First-principles data

1. Ca2Ir2GaGe in P4mm: MACE-MPA-0 (machine-learned potential) bulk elastic modulus 65 GPa
2. PbSr<sub>3</sub>NaB<sub>3</sub>N<sub>6</sub> in R-3m: PET-OMAD-S (machine-learned potential) bulk elastic modulus 75 GPa
3. La<sub>2</sub>MgCa in P4mm: MACE-MPA-0 (machine-learned potential) bulk elastic modulus 25 GPa
4. PtCoNi<sub>6</sub> in P-6m2: MACE-MPA-0 (machine-learned potential) bulk elastic modulus 211 GPa
5. FePd3Cu in C2/m: PET-OMat-S (machine-learned potential) bulk elastic modulus 177 GPa
6. Sn<sub>5</sub>GeSi<sub>6</sub>C<sub>4</sub> in Fmm2: MACE-MPA-0 (machine-learned potential) (remark: doubtful: it relaxed to a cell whose proportions differ from the given one's by over 8%) bulk elastic modulus 89 GPa
7. Al<sub>4</sub>Mn<sub>5</sub>Ta in P4/mmm: r2SCAN meta-GGA (remark: doubtful) bulk elastic modulus 96 GPa
8. Ir<sub>5</sub>Nb<sub>2</sub>Ta<sub>2</sub> in Immm: MACE-MPA-0 (machine-learned potential) bulk elastic modulus 270 GPa
9. Pb5SnSe4S2 in P2/m: PET-OMat-S (machine-learned potential) bulk elastic modulus 48 GPa
10. In<sub>2</sub>Te<sub>5</sub> in C2/m: PET-OMAD-S+D3(BJ) (machine-learned potential) bulk elastic modulus 33 GPa
11. Ba3SrNb2O9 in P-3m1: DFT (PBEsol) bulk elastic modulus 95 GPa
12. PbGe<sub>3</sub>STe<sub>2</sub>Se in Cm: PET-OMat-S (machine-learned potential) bulk elastic modulus 30 GPa
13. SnGeS2Se2 in P21/m: rVV10 bulk elastic modulus 37 GPa
14. Ga<sub>2</sub>InAg<sub>8</sub> in Cm: MACE-MPA-0 (machine-learned potential) bulk elastic modulus 72 GPa
15. Zn<sub>5</sub>MnHf<sub>6</sub> in Immm: DFT (PBEsol) bulk elastic modulus 134 GPa
16. MgS in Cmc2<sub>1</sub>: DFT (PBEsol) bulk elastic modulus 58 GPa [experiment: MgS (Fm-3m): bulk modulus = 78.9 GPa]
17. Pd<sub>2</sub>Ba<sub>2</sub>Se<sub>3</sub>S in Pm: DFT (PBEsol) bulk elastic modulus 41 GPa
18. Ca2Ag in P-62m: PET-OMat-S (machine-learned potential) bulk elastic modulus 28 GPa
19. PdPtLa<sub>2</sub> in R-3m: PET-MAD-S 1.6 (machine-learned potential) bulk elastic modulus 64 GPa
20. PdSr<sub>2</sub>Ba<sub>3</sub> in Immm: DFT (PBEsol) bulk elastic modulus 13 GPa
21. AuPtCaSr in F-43m: PET-OMAD-S (machine-learned potential) bulk elastic modulus 58 GPa
22. Hg3S2Se in P3m1: Stillinger-Weber (force field) bulk elastic modulus 62 GPa
23. Ca6NiSb2 in P-62m: SevenNet-l3i5 (machine-learned potential) bulk elastic modulus 32 GPa
24. Pt<sub>2</sub>Te<sub>2</sub>Se<sub>3</sub>S<sub>5</sub> in P1: rVV10 bulk elastic modulus 38 GPa
25. Al<sub>2</sub>AuCa in Cmcm: PET-MAD-S 1.6 (machine-learned potential) bulk elastic modulus 70 GPa
26. CrCsTe<sub>2</sub> in R-3m: SevenNet-0 (machine-learned potential) bulk elastic modulus 26 GPa
27. InSiTe3 in C2/m: MACE-MPA-0+D3(BJ) (machine-learned potential) bulk elastic modulus 31 GPa
28. Bi<sub>4</sub>RuMn in P2/m: MACE-MPA-0 (machine-learned potential) bulk elastic modulus 58 GPa
29. TaMnTe2 in P21/c: r2SCAN+D3(BJ) bulk elastic modulus 50 GPa
30. VTiO<sub>4</sub> in I4<sub>1</sub>md: SevenNet-l3i5 (machine-learned potential) bulk elastic modulus 223 GPa
31. Ir4Cu in I4/m: HSEsol bulk elastic modulus 362 GPa
32. Al<sub>4</sub>InN<sub>2</sub>P<sub>3</sub> in R3m: SevenNet-l3i5 (machine-learned potential) bulk elastic modulus 88 GPa